First-principles data

Mg3Nb6O11 [P-3m1, no. 164], conduction electrons by HSE06+SOC → 600 K Seebeck coefficient when doped to 1e+18 carriers per cubic centimeter -701 μV/K, 600 K Seebeck coefficient when doped to 1e+19 carriers per cubic centimeter -503 μV/K, 600 K Seebeck coefficient when doped to 1e+20 carriers per cubic centimeter -306 μV/K, 600 K Seebeck coefficient when doped to 1e+21 carriers per cubic centimeter -118 μV/K
InSe2 [C2/m, no. 12] by r2SCAN+SOC (remark: The undoped crystal's own electrons and holes change the coefficient by 10 μV/K or more up to 10¹⁸ per cm³ at 600 K and up to 10¹⁹ at 900 K, and the second set's often at heavier doping and lower temperature too. Those values, of which some even have their sign reversed, hang on the gap, and on giving electrons and holes the same relaxation time. r2SCAN usually makes a gap too narrow. HSE06 gives these bands a gap of 0.87 eV) → intrinsic σ/τ at room temperature 8.8e-05 ×10¹⁸ per Ω m s, intrinsic σ/τ at 600 K 0.036 ×10¹⁸ per Ω m s, intrinsic σ/τ at 900 K 0.34 ×10¹⁸ per Ω m s